GaFeLa2O6(111) surface (P2_1/c, No. 14) by r2SCAN+U => ionization potential (IP) 5.71 eV
Ti6Ba2O13(20-1) surface (C2/m, No. 12) by r2SCAN => ionization potential (IP) 2.94 eV
Mg4As2S (I-42d), (100) surface by r2SCAN => ionization potential (IP) 5.19 eV
Ba3Te4O11 (P-1), (01-1) surface by r2SCAN => ionization potential (IP) 5.98 eV